monoclinic intermetallic VW2 (C2/m, no. 12) by hybrid DFT (HSE06) (remark: without LO-TO splitting) → top optical phonon 306 cm⁻¹
orthorhombic intermetallic VAu (Pmma, no. 51), in the VPt lattice by DFT (PBEsol) (remark: without LO-TO splitting) → top optical phonon 296 cm⁻¹
monoclinic InGaBAlSb4 (Pm, no. 6) by DFT (r2SCAN) (remark: without LO-TO splitting) → top optical phonon 487 cm⁻¹
orthorhombic barium molybdenum oxide BaMo2O4 (Imma, no. 74) by BEEF-vdW (remark: without LO-TO splitting) → top optical phonon 553 cm⁻¹
trigonal In6PAs3Sb2 (P3m1, no. 156) by DFT (r2SCAN) (remark: without LO-TO splitting) → top optical phonon 305 cm⁻¹
Ag3AuS2 (R32) by PET-OMat-S (machine-learned potential) (remark: without LO-TO splitting) → top optical phonon 339 cm⁻¹
cubic K2GeH6 (Fm-3m, no. 225), in the K2SiH6 lattice by DFT-LDA (remark: without LO-TO splitting) → top optical phonon 1646 cm⁻¹
δ-WN, under biaxial strain of +2% in the (10-10) plane by hybrid DFT (HSE06) (remark: without LO-TO splitting) → top optical phonon 452 cm⁻¹
orthorhombic KHg2BSe2S2 (Pmn21, no. 31) by DFT (r2SCAN) (remark: without LO-TO splitting) → top optical phonon 651 cm⁻¹
InGaAsSb (P-4m2) by DFT (r2SCAN) (remark: without LO-TO splitting) → top optical phonon 238 cm⁻¹
monoclinic cesium potassium gold phosphide CsKAuP (P21/m, no. 11), at a pressure of 4 GPa by DFT (r2SCAN) (remark: without LO-TO splitting) → top optical phonon 338 cm⁻¹
trigonal Ba3HfZrTiO9 (P3m1, no. 156), (0001) biaxial strain, ε∥ = +2%, ε⊥ = 0 by hybrid DFT (HSE06) (remark: without LO-TO splitting) → top optical phonon 753 cm⁻¹
tetragonal intermetallic BaAgAl (P4/nmm, no. 129) by PET-OMat-S (machine-learned potential) (remark: without LO-TO splitting) → top optical phonon 214 cm⁻¹
monoclinic Au2ZnSnSeTe3 (Cm, no. 8) by DFT (PBEsol) (remark: without LO-TO splitting) → top optical phonon 191 cm⁻¹
Ga4AlAsSb4 (R3m) by DFT (r2SCAN) (remark: without LO-TO splitting) → top optical phonon 329 cm⁻¹
orthorhombic intermetallic TiMo2Ga9 (Fmmm, no. 69), in the TiMo2Al9 lattice by DFT (r2SCAN) (remark: without LO-TO splitting) → top optical phonon 276 cm⁻¹